compound & space group & method & remark & result \\
\hline
Sn$_3$S$_2$Se$_4$ & P3m1 & r²SCAN+rVV10 & - & formation energy -0.48 eV per atom \\
SnMn$_2$Te$_4$ & Cmmm & PET-OMat-S (machine-learned potential) & not the ground state & formation energy -0.14 eV per atom \\
YTeBr & P4/nmm & PBEsol & doubtful & ε$_s$ 22.5 \\
K$_3$TeO$_3$F$_3$ & R3 & r2SCAN & - & formation energy -2.15 eV per atom \\
Mg$_2$SrBa$_2$As$_4$ & C2/m & r2SCAN & - & mean atomic volume 28.6 Å³/atom \\
CsIF & I4/mmm & LDA & - & lowest Γ-point phonon frequency excluding acoustic modes (imaginary reported as negative) 32.55 cm^-1 \\
Sn$_2$ZnHgSb$_4$ & I$\bar{4}$ & LDA & without LO-TO splitting & top zone-centre optical mode 201 cm^-1 \\
In$_2$CaO$_4$ & Fd$\bar{3}$m & PBEsol & - & electron band mass 0.30 m_0 \\